Ag2ZnGeS4 (Pc, no. 7) by HSE => electron effective mass 0.20 m_e
Mg2SnGeN4 (Pmn21, no. 31), -1% axial strain in the [100] direction by r²SCAN => distance from germanium to the furthest atom in its first coordination sphere 1.877 Å, strain averaged over the two transverse directions 0.242 %
Ga2PN (P4/mmm, no. 123) by LAK => theoretical band gap 0.00 eV
Al3N2As (I-4m2, no. 119) by PET-MAD-S 1.6 (machine-learned potential) => lowest zone-center optical phonon frequency (negative if imaginary) 158.4 cm^-1
Y3GaN (Pm-3m) by HSE => density of electronic states g(E) within roughly 0.2 eV on either side of the Fermi level 0.335 states/eV per atom
KTaO3 (Pm-3m), +2.4% shear strain between [001] and [110] by HSE => lowest zone-center optical phonon frequency (negative if imaginary) -52.93 cm^-1
Mg3BeSeTe3 (Pmm2, no. 25) by PET-OMAD-S (machine-learned potential) => formation energy -0.78 eV/atom
MnNi7 (Fm-3m, no. 225) by MACE-MPA-0 (machine-learned potential) => formation energy -0.05 eV/atom
Cd3SeTe2 (P63mc) by evGW0@r2SCAN => theoretical band gap 1.30 eV
TaNbSiGe (Pmm2, no. 25) by r²SCAN => density of electronic states g(E) within roughly 0.2 eV on either side of the Fermi level 0.372 states/eV per atom, mean magnitude of the group velocity on the Fermi surface 6.875 10⁵ m/s, directionally averaged bare plasma frequency 5.744 eV, ρ × λ (directional average) 11.88 10⁻¹⁶ Ω m²
SrPtZnAl2 (I4mm, no. 107) by HSEsol+SOC => density of electronic states g(E) within roughly 0.2 eV on either side of the Fermi level 0.442 states/eV per atom
tetragonal CsAgCl2 by GGA-PBEsol (remark: without LO-TO splitting) => top zone-centre optical mode 229 cm^-1
Li3BrCl2 (Imm2, no. 44) by GGA-PBEsol => static k value 4.7
ZrTi2ZnIn2 (I4/mmm, no. 139) by DFT-LDA => mean atomic volume 17.7 Å^3/atom
Ba2HfZrN4 (I-4, no. 82) by M06-HF => theoretical minimum direct energy gap 7.977 eV
Ga2NAs (P3m1) by HISS => mean atomic volume 16.3 Å^3/atom